Simulation summary

Q: What does RPBE+D4 give for zirconium at the coherent interface between copper (111) and bilayer hexagonal BN (one solute per 0.66 nm² of interface, lattice-matched at 1:1 surface cells with a 0° twist, mismatch strain of 0.7% and 0.7% taken up by BN) (remark: the same calculation in r2SCAN missed its lab check; an idealized interface, with no sites tried inside the BN; includes a transfer of charge that parted faces wouldn't have)?
A: The solute-induced change in the work of separation per solute atom in the Rice-Wang model, solute on the BN side after fracture (negative = embrittling) is 4.06 eV.

Q: What does ωB97M-V/SMD//B3LYP-D4 give for HF + GeF(OH)(SiH3)2 → GeF2(OH)(SiH3) + SiH4 (in water) (1 M undissociated species in pure water, implicit solvent only) (remark: checked against only a few measurements; the continuum hydrates HF too weakly)?
A: The Gibbs free energy of reaction at 25 °C is -68.2 kJ/mol and the electronic energy difference ΔEel (products minus reactants) is -57.0 kJ/mol.

Q: What does rev-vdW-DF2 give for the reaction of adsorbed H2O with adsorbed F to give adsorbed HF and adsorbed OH on Ir(211) pre-covered with 12.8 F atoms per nm² (slab cell with a surface area of 1.09 nm²) (remark: this method missed its lab check on clean surfaces' barriers; the layer rearranges into a higher form than its reference, and a lower one may exist)?
A: The activation energy Ea (reference: reactants adsorbed separately) is 0.67 eV.

Task: estimate the HSE06 on r2SCAN geometries result for an O atom (bonded to 2 Ga and 1 Zn at 1.88 to 2.02 Å) in amorphous ternary oxide containing gallium and zinc in a mole ratio of 5 to 1 (pristine structure from quench run 3) (remark: such values missed their lab check; a learned potential made the glass).
Answer: ¹⁷O NMR quadrupolar coupling parameter C_Q 6.32 MHz

Q: What does B3LYP-D4/C-PCM give for the second intermediate in the aqueous cleavage of the In-O bond of In(OH)2(H2O)-OZn(OH)(H2O)2 (a cluster model of an oxide of In, Ga, Zn or Sn, such as IGZO or ITO) by F⁻ (3 further explicit waters, etchant at 1 mol/L, a path on which the metal first binds the new group; at this point: with the bond whole and a new group other than water on the metal)?
A: The length of the In–O bond to the leaving group is 2.478 Å, the interatomic distance between In and F in the new bond is 2.105 Å and the ∠(new bond, bond to LG) is 174 degrees.

Task: estimate the rev-vdW-DF2 result for Ni(iPr-amd) adsorbed on Al-terminated Ni2Al3(10-11) (iPr-amd: N,N'-diisopropylacetamidinate).
Answer: minimum adsorbate–surface Ni–Al distance 2.35 Å, minimum adsorbate–surface N–Al distance 1.98 Å, largest C-C bond length inside the adsorbate 1.53 Å, max. C-N bond length (adsorbate) 1.51 Å and r(Ni–N) within the adsorbate 2.18 Å

Task: estimate the r2SCAN+rVV10 result for one Ne atom in glassy Zr2Al2O7 (at one cell's bottleneck, in a ring of 2 Al, 3 Zr and 5 O atoms, centred 1.5 Å from the nearest atom of the undisturbed glass, closest contact Ne to O 2.22 Å, at the transition state) (remark: a learned potential made the glass; bonds of the glass change).
Answer: neon partial charge from Bader analysis -0.08 e, largest shift in position of a host atom 1.04 Å, E_strain (glass) 1.94 eV and host distortion energy retained after the gas is removed 0.06 eV

Q: What does DD-PBE0 + transition-state theory with r2SCAN prefactors give for H interstitial in amorphous Ga-Zn-O (Ga:Zn = 1:1) (realization no. 7 of the 162-atom cell) (remark: a learned potential made the glass; the activation energy is too high, to judge by measurements)?
A: The base-10 logarithm of the defect diffusivity in cm²/s at 100 °C, Fermi energy at the conduction band edge, with trapping at charge -1 is -27.3, the base-10 logarithm of the defect diffusivity in cm²/s at 200 °C, Fermi energy at the conduction band edge, with trapping at charge -1 is -21.9, the base-10 logarithm of the defect diffusivity in cm²/s at 300 °C, Fermi energy at the conduction band edge, with trapping at charge -1 is -18.3 and the base-10 logarithm of the defect diffusivity in cm²/s at 400 °C, Fermi energy at the conduction band edge, with trapping at charge -1 is -15.8.

Q: What does r²SCAN give for a Ga dangling bond (backed by two As and one O) with Ge in place of the Ga near the interface of Al2O3 on cation-terminated In0.5Ga0.5As(001) (d = 0.4 Å into In0.5Ga0.5As, measured from interface 1 (Al2O3 on the upper, cation-terminated (001) face of In0.5Ga0.5As)) (remark: one site in one model; shallow levels aren't counted)?
A: The stable charge state q for EF anywhere in the In0.5Ga0.5As band gap is 0.00 e.

Q: What does LAK ΔSCF on r2SCAN geometries give for the metal atom (of those within 4 Å) whose 1s level changes most at an O vacancy (charge +2) in In-Ga-Zn oxide (amorphous, 2:3:1 metal atomic ratio) (remark: not checked against measurements; a learned potential made the glass; without the cell's charged background, about 0.2 eV higher per unit of positive charge; some sites include a lasting rearrangement of the glass)?
A: The Ga 2p binding energy minus its mean value in the defect-free film (averaged over 18 Ga sites) is 0.36 eV, the lowest Ga 2p binding energy shift among 18 Ga sites with respect to the Ga average in the defect-free film is -0.36 eV, the maximum ΔEB(Ga 2p) over 18 Ga-occupied sites, referenced to the mean for Ga in the defect-free film is 0.99 eV, the In 3d binding energy minus its mean value in the defect-free film (averaged over 14 In sites) is 0.51 eV, the lowest In 3d binding energy shift among 14 In sites with respect to the In average in the defect-free film is -0.27 eV and the maximum ΔEB(In 3d) over 14 In-occupied sites, referenced to the mean for In in the defect-free film is 1.09 eV.

Q: What does r2SCAN+rVV10 give for the removal of one surface atom as CCl2(g) on Cl adsorbed on clean diamond C(100)-2×1 with unbuckled dimers, 15.8 atoms/nm² (1.01 nm² slab cell) (remark: not checked against measurements; a rebuilt layer, which a real surface needn't reach; an upper bound; r2SCAN+rVV10's magnetism here may be an artefact)?
A: The energy of removal at the most favourable site found, using surface ligands where any are needed is 6.43 eV.

Q: What does DD-PBE0 on HSE06 geometries give for the N-La pair (N_O–La_Zr) in ZrSiO4 (space group I41/amd, #141) (charge +1, spin 1/2, about C1 symmetry, nucleus: Zr with 8 O at 2.08 to 2.33 Å, 4.25 Å from the atom with the most spin) (remark: a lower, rearranged state exists; the isotropic part is numerically unsure by about 3 MHz; the isotropic part lacks core polarization)?
A: The ⁹¹Zr Fermi contact term A_iso is -11.2 MHz.

Task: estimate the r2SCAN + harmonic transition-state theory result for diffusion of interstitial O in NbN (space group P-6m2, #187) (parallel to [001], where diffusion is fastest) (remark: not checked against measurements; a lower path may have been missed; most of the impurity would be trapped at vacancies, so a measured diffusivity would be lower).
Answer: log₁₀[D(100 °C)/(m² s⁻¹)] -52.1, log₁₀[D(400 °C)/(m² s⁻¹)] -31.5, log₁₀[D(800 °C)/(m² s⁻¹)] -22.0, diffusion activation energy Q (from the slope of the Arrhenius plot at 400 °C) 3.42 eV and common logarithm of the diffusion frequency factor D₀ in m²/s at 400 °C -5.9

Task: estimate the r2SCAN+rVV10//rev-vdW-DF2 result for SiH3CH3* → SiH2CH3* + H* on a RuSi(110) slab (CsCl type, Ru/Si-terminated) with a preadsorbed Si coverage of 14.4 nm⁻² (slab cell with a surface area of 0.97 nm²) (remark: the same calculation in rev-vdW-DF2 missed its lab check on clean surfaces' barriers; it binds differently on the clean surface).
Answer: TS energy shift, covered minus clean surface, gas-referenced 1.87 eV

Q: What does rev-vdW-DF2 give for Si3H8 adsorbed on the mixed nickel/silicon-terminated (111) face of NiSi already covered with 1.7 CH2CHCH2 species per square nanometer (slab cell with a surface area of 1.16 nm²) (remark: this method missed its lab check on clean surfaces; an adsorbed state may be short-lived)?
A: The change in adsorption energy relative to the clean surface (positive = weaker binding) is -0.03 eV.

Q: What does r²SCAN give for a Zn atom (bonded to 3 O and 1 H; to 4 O without the defect; 1.66 Å from the defect) at an O vacancy with one H 3.5 Å away (charge -1; as H on metal; the missing O was bonded to 1 In and 3 Zn; the metals nearest to the vacant site are In at 1.6 Å, In at 1.8 Å, Zn at 2.0 Å, Zn at 3.6 Å and In at 3.9 Å) in a-InGaZnO4 (cooling rate 270 K/ps) (remark: such values missed their lab check; a learned potential made the glass; metals trap two of the electrons, and in HSE06 such forms are almost never as stable as charge +1; includes a lasting rearrangement of the glass)?
A: The ⁶⁷Zn quadrupolar coupling constant C_Q is 20.7 MHz and the electric-field-gradient (EFG) asymmetry η is 0.51.

Q: What does DD-PBE0 on HSE06 geometries give for the N-Cl pair (N_C–Cl_C) in 4H-SiC (4H polytype, charge +1, spin 1/2, on the hexagonal site of C and the hexagonal site of C, about C1 symmetry, nucleus: Si with 4 C at 1.88 to 1.90 Å and 1 Si at 2.64 Å, 2.64 Å from the atom with the most spin)?
A: The N↑ − N↓ in the atom's Voronoi cell is 0.056 electrons.

Task: estimate the ωB97M-V/SMD//B3LYP-D4 result for H2O2 + GeH(GeH3)(SiH3)2 → H2O + Ge(OH)(GeH3)(SiH3)2 (in water) (1 M undissociated species in pure water, implicit solvent only) (remark: checked against only a few measurements).
Answer: Gibbs free energy of reaction at 25 °C -343.9 kJ/mol and electronic energy difference ΔEel (products minus reactants) -359.3 kJ/mol

Q: What does BEEF-vdW on rescaled rev-vdW-DF2 geometries give for atomic P on the Si-terminated tetragonal WSi2(112) surface (1.2 P atoms/nm², most stable site) (remark: the same calculation in rev-vdW-DF2 missed its lab check on pure metals)?
A: The phosphorus adsorption energy ΔE_ads referenced to PH3(g) − 3/2 H2(g) (negative values are exothermic) is -1.03 eV.

Q: What does DD-RSH-CAM give for an O-for-Sb substitution in ordered AlSb0.5As0.5 (space group P-4m2, #115) (alloy with an ordered atomic arrangement)?
A: The nearest-neighbour O–Al distance, charge state +1 is 1.73 Å, the off-centre displacement of the O atom at charge +1 is 0.99 Å, the nearest-neighbour O–Al distance, charge state -1 is 1.72 Å and the off-centre displacement of the O atom at charge -1 is 1.23 Å.

Q: What does RPBE//rev-vdW-DF2 give for the reaction Pt(CH3)2(CO)2* → Pt(CH3)2(CO)* + CO* on Si-terminated PtSi(011) (axes b < a < c) precovered with 2.5 H per nm² (1.58 nm² cell) (remark: only an estimate, as no saddle converged)?
A: The transition-state energy relative to the gas-phase reactant is 0.30 eV and the TS energy shift, covered minus clean surface, gas-referenced is -0.12 eV.

Q: What does GGA-PBEsol give for the band of the symmetric N-C stretch of CH3 bonded to N (one mode per cell) at the reacting site after the step SiMe3(NMe2) → SiMe3* + NMe2* on clean (110) surface of molybdenum (1.1 nm² per periodic cell) (remark: such values missed their lab check in r2SCAN+rVV10; the product may have lower forms)?
A: The ω_harm is 916 cm⁻¹.

Task: estimate the ωB97X-D3(BJ) result for gaseous Si(OCH3)2(CH2CH2CH3)(NHSiH2NHSiH2OCH3).
Answer: total dipole moment 1.29 D

Q: What does B3LYP-D4/C-PCM give for the aqueous oxidation of the Si-C bond of Si(OSiH3)2(OH)-CH3 (a cluster model of a low-k organosilicate) by HO2⁻ (3 further explicit waters, etchant at 1 mol/L, multistep oxidation) (remark: this method missed its lab check)?
A: The G(top) − G(bottom) at 25 °C for the two points that set the ωB97M-V barrier is 120.6 kJ/mol.